Calculated properties

Ge in Fd-3m, ordered alloy with Sn on 1 of 16 Ge sites, neutral Ge15Sn cell of symmetry R3m, in tension along [111], other stresses relaxed | DFT-r2SCAN | transverse strain along [1-10] at 1% tensile strain: -0.1 % | transverse strain along [1-10] at 2.5% tensile strain: -0.3 % | transverse strain along [1-10] at 5% tensile strain: -0.6 % | transverse strain along [1-10] at 7.5% tensile strain: -0.8 % | transverse strain along [1-10] at 10% tensile strain: -0.9 % | transverse strain along [1-10] at 12.5% tensile strain: -1.1 %
niobium trialuminide in I4/mmm, D022 structure, under a constant hydrostatic pressure of 4 GPa, in tension along [001], other stresses relaxed, stress and strain counted from the hydrostatic state | DFT-r2SCAN (remark: past the first instability in r2SCAN) | transverse strain along [100] at 32.5% tensile strain: -2.2 %
aluminium nitride in P6₃mc, wurtzite structure, in compression along [2-1-10], other stresses relaxed | DFT-r2SCAN (remark: past the first instability in r2SCAN) | [0001] lateral strain at a longitudinal compressive strain of 14%: 2.1 %
titania in I4₁/amd, anatase structure, in tension along [100], other stresses relaxed | DFT-r2SCAN | ε_trans (⊥ load, ⊥ [010]) at ε_axial = +1%: -0.6 % | ε_trans (⊥ load, ⊥ [010]) at ε_axial = +2.5%: -1.3 %